Crystal; System; Theory; E_strain [meV atom⁻¹]; Half-trace of the in-plane stress tensor (compression negative) [GPa]
B-tantalum pentoxide; +2.25% biaxial strain in the (010) plane; PET-MAD-S 1.6 (machine-learned potential); 9.604; 5.687